r²SCAN run on Pd6PtZn in Fm-3m, No. 225 finished: NN Pd–Pd separation = 2.75 Å, minimum Pd–Pt interatomic distance = 2.75 Å, minimum Pd–Zn interatomic distance = 2.75 Å
r²SCAN+rVV10 run on Na3Y2TiTe6 in C2/m, No. 12 finished: minimum Ti–Te interatomic distance = 2.87 Å, minimum Y–Te interatomic distance = 3.06 Å, minimum Na–Te interatomic distance = 3.14 Å
r²SCAN run on Am4Pd3Au in Pmm2, No. 25 finished: minimum Pd–Au interatomic distance = 2.83 Å, NN Pd–Pd separation = 2.83 Å, minimum Am–Pd interatomic distance = 3.02 Å
r²SCAN run on CrRh5Cu2 in I4/mmm, No. 139 finished: minimum Rh–Cu interatomic distance = 2.62 Å, minimum Cr–Rh interatomic distance = 2.64 Å, NN Rh–Rh separation = 2.64 Å
r²SCAN run on Ti8NiBi2 in C2/m, No. 12 finished: minimum Ti–Ni interatomic distance = 2.38 Å, NN Ti–Ti separation = 2.54 Å, minimum Ti–Bi interatomic distance = 2.85 Å
r²SCAN+rVV10 run on Cs2PbCd2Te4 in C2/m, No. 12 finished: minimum Cd–Te interatomic distance = 2.76 Å, minimum Pb–Te interatomic distance = 3.27 Å, minimum Cs–Te interatomic distance = 3.86 Å
r²SCAN run on EuNiGe in P21/c, No. 14 finished: minimum Ni–Ge interatomic distance = 2.29 Å, minimum Eu–Ni interatomic distance = 2.85 Å
r²SCAN+U run on Sr2Mn(CO3)F5 in P21/c, No. 14 finished: minimum C–O interatomic distance = 1.27 Å, minimum Mn–F interatomic distance = 1.88 Å, minimum Sr–F interatomic distance = 2.41 Å